First-principles data

HSE06 hybrid DFT predicts that indium on the thallium site in trigonal PdTl2F6 (space group #164) (1 of 6 replaced) (remark: doubtful: two programs disagree under PBEsol) has a computed widest gap in the density of states around EF of 2.709 eV and a computed energy separation between the highest filled and lowest empty states of 2.709 eV.
r2SCAN meta-GGA predicts that a neutral copper-site vacancy in trigonal Pt7Cu2 (space group #162) (supercell size: 27 atoms) has an electronic DOS in a window of about ±0.4 eV centered on the Fermi energy of 1.051 states/eV per atom.
r2SCAN+D3(BJ)-ATM predicts that a neutral strontium-site vacancy (5-fold site) in tetragonal Sr2ScO3F (space group #129) (28-atom cell, chemical potentials of the pure elements) has a ΔEf of 9.28 eV.
DFT (PBEsol) predicts that InAl4P3Sb2 (space group R3m) has a mean atomic volume of 24.7 Å³/atom.
r2SCAN+D3(BJ) gives a neutral sulfur-site vacancy (site 2 of 3) in monoclinic ordered HfS1.5Se0.5 (space group #11) (24-atom cell, chemical potentials of the pure elements) a ΔEf of 4.64 eV.
Experimentally, bulk RhAsS (phase not stated) has a band gap of 1.2 eV. HSE06 hybrid DFT gives a (010)-oriented surface of orthorhombic RhAsS (space group #29) (5.8 Å thick film) a computed Eg of 0.88 eV.
HSEsol predicts that HfTiN (space group P3m1) has an electronic DOS in a window of about ±0.2 eV centered on the Fermi energy of 0.595 states/eV per atom and an avg. Fermi velocity vF of 3.572 10⁵ m/s.
DFT-LDA predicts that Sn substituting for Bi in Y6CuBi2 (space group P31m) (1 in 6) (remark: doubtful: a missing or small moment may come from starting with too little spin, or none) has an electronic DOS in a window of about ±0.4 eV centered on the Fermi energy of 1.391 states/eV per atom, a total magnetization of the cell of 0.001 Bohr magnetons and a maximum local spin moment of 0.000 Bohr magnetons.
EV93 gives NaAlSe2 (space group I-42d) a hole effective mass mh* harmonically averaged over directions of 0.701 m_e.
HSE06 hybrid DFT predicts that the (010) surface of Cu2SiTe3 (space group Cc) (6.2 Å film) (remark: doubtful) has a WF of 5.37 eV.
HSE06 hybrid DFT gives a (10-10)-oriented surface of hexagonal AgGa3Al (space group #186) (5.1 Å thick film) (remark: doubtful) an electronic DOS in a window of about ±0.2 eV centered on the Fermi energy of 0.309 states/eV per atom.
PET-OMAD-S (machine-learned potential) predicts that tetragonal TiW8 (space group #139) has a shear modulus (VRH average) of 107.2 GPa, a Hill-averaged Young's modulus of 283.8 GPa, an elastic constant C11 of 399.1 GPa, an elastic constant C12 of 199.7 GPa, an elastic constant C13 of 199.6 GPa and an elastic constant C33 of 408.7 GPa.
HSE06+D3 predicts that a sheet of AlB3N2P2 (space group Cm) (1 layer) (remark: doubtful) has an E_vac − E_CBM of 3.27 eV.
optB88-vdW predicts that lanthanum on the niobium site in anti-NiAs-type NbN (1 of 18 replaced) (remark: doubtful: it includes the strain energy of another functional's geometry) has a substitution energy of 2.22 eV.
r2SCAN meta-GGA gives a neutral indium-site vacancy in rhombohedral InGa3As3Sb (space group #160) (supercell size: 32 atoms) an average nearest-neighbor outward relaxation at the defect site of -0.435 Å and a largest host-atom relaxation distance of 0.516 Å.
DFT (PBEsol) predicts that a (10-11)-oriented surface of trigonal Sr6Pt2Au (space group #162) (9.5 Å thick film) has an electronic DOS in a window of about ±0.2 eV centered on the Fermi energy of 0.595 states/eV per atom.
DFT (PBEsol) gives a (110)-oriented surface of orthorhombic ordered Cd0.75Hg0.25Se (space group #26) (11.3 Å thick film) a surface energy per unit area of 0.26 J m-2.
DFT (PBEsol) predicts that Na substituting for Li (site 2 of 2) in Li2CoSnS4 (space group Pc) (1 in 8) has a total magnetization of the cell of 12 Bohr magnetons and a maximum local spin moment of 2.136 Bohr magnetons.
HISS+SOC gives a (100)-oriented surface of monoclinic ordered InAs0.6Sb0.4 (space group #12) (9.3 Å thick film) a WF of 4.69 eV.
Experimentally, bulk Ag2GeTe3 (phase not stated) has a band gap of 0.25 eV (thermal gap, transport). HSE06 hybrid DFT predicts that the (010) surface of Ag2GeTe3 (space group Cmc21) (7.6 Å film) has a computed Eg of 1.41 eV.
PBEsol+DMFT predicts that tetragonal BaCoNiP2 (space group #119) has a largest persistent d-electron local moment in the paramagnet of 0.266 Bohr magnetons, a largest unscreened (instantaneous) d-shell local moment of 1.421 Bohr magnetons and a mass enhancement m*/m of 1.292.
vdW-DF2 gives neutral zinc on the tin site (site 2 of 2) in monoclinic Cd3ZnSn2O8 (space group #6) (supercell size: 28 atoms) a total magnetization of the cell of 1.999 Bohr magnetons and a maximum local spin moment of 0.247 Bohr magnetons.
PBE0 predicts that O substituting for S (site 3 of 5) in NaPS3 (space group P21/m) (1 in 24) has a computed widest gap in the density of states around EF of 3.947 eV and a computed energy separation between the highest filled and lowest empty states of 3.947 eV.
DFT (PBEsol) gives a (100)-oriented surface of tetragonal Fe2PdNi (space group #139) (9.0 Å thick film) a surface energy per unit area of 2.45 J m-2.